Calculated properties

SnSiS2Se2 (No. 12)
functional: rev-vdW-DF2
E_f: -0.39 eV/atom

ZrVW (Imma)
functional: rev-vdW-DF2
remark: doubtful: it includes the strain energy of another functional's geometry
E_f: -0.08 eV/atom